First-principles data

compound  case  functional  remark  result
F in an interstitial site at the interface between NiSi₂(001) and the Si(001) substrate  1.69×10¹⁴ cm⁻²  hybrid DFT (HSE06)  another sort of site lies lower; an idealized interface; the same calculation in r2SCAN failed its lab check  ΦBn 0.55 eV; p-type Schottky barrier height 0.60 eV
interface between TiGa₃ and Cd₂SeTe (110)  -  r²SCAN with HSE06 band edges  this method failed its lab check  n-type SBH -0.19 eV; p-type SBH 1.29 eV
As substituting for Si at the Sc₃Si₅(112̄0)/Si(001) interface  1.12×10¹⁴ cm⁻²  hybrid DFT (HSE06)  an idealized interface; the same calculation in r2SCAN failed its lab check  ΦBn 0.21 eV; p-type Schottky barrier height 0.94 eV
1L TiS₃ supported on Au (110)  -  r²SCAN+rVV10 with HSE06 band edges  this method failed a lab check: a barrier's change between two contacts, against spectra  n-type SBH 0.214 eV; p-type SBH 0.901 eV
interface between YB₁₂ and Cd₂SeTe (001)  -  r²SCAN with HSE06 band edges  this method failed its lab check  n-type SBH 0.00 eV; p-type SBH 1.09 eV
interface between TiPt₈ and 4H-SiC (0001̄)  -  r²SCAN with HSE06 band edges  this method failed its lab check  n-type SBH 1.10 eV; p-type SBH 2.04 eV
interface between ReO₃ and 3C-SiC (001)  -  r²SCAN with HSE06 band edges  this method failed its lab check  n-type SBH 0.63 eV; p-type SBH 1.59 eV
Ca (100) [Fm3̄m] on a Sr₃Sn₂O₇ (100) [Cmcm] substrate  -  r²SCAN+rVV10 with HSE06 band edges  this method failed a lab check: a barrier's change between two metals on one substrate  n-type SBH -0.20 eV; p-type SBH 4.33 eV
YSi₂ (112̄0) [P6/mmm] on an AgInS₂ (101) [I4̄2d] substrate  -  r²SCAN+rVV10 with HSE06 band edges  this method failed a lab check: a barrier's change between two metals on one substrate  n-type SBH 0.00 eV; p-type SBH 1.45 eV
interface between HfIr₃ and Si (001)  -  r²SCAN with HSE06 band edges  this method failed its lab check  n-type SBH 0.43 eV; p-type SBH 0.69 eV
LaRh (111) [Cmcm] on an InAs (110) [F4̄3m] substrate  -  r²SCAN+rVV10 with HSE06 band edges  this method failed a lab check: a barrier's change between two metals on one substrate  n-type SBH -0.49 eV; p-type SBH 0.78 eV
interface between Hf₅Si₃ and Si (111)  -  r²SCAN with HSE06 band edges  this method failed its lab check  n-type SBH 0.47 eV; p-type SBH 0.65 eV
interface between Pd₅B₂ and GaN (101̄0)  -  r²SCAN with HSE06 band edges  this method failed its lab check  n-type SBH 0.91 eV; p-type SBH 2.25 eV
interface between Nb₃Rh and Si (001)  -  r²SCAN with HSE06 band edges  this method failed its lab check  n-type SBH 0.45 eV; p-type SBH 0.67 eV
interface between YIr₂ and diamond (111)  -  r²SCAN with HSE06 band edges  this method failed its lab check  n-type SBH 4.19 eV; p-type SBH 1.11 eV
a-Ga₀.₉Si₀.₁O₁.₁₃N₀.₂₈/GaN heterojunction  -  r²SCAN with hybrid band edges  a learned potential made the glass; this method failed a lab check: barrier for electrons  conduction-edge offset (barrier for electrons) 0.417 eV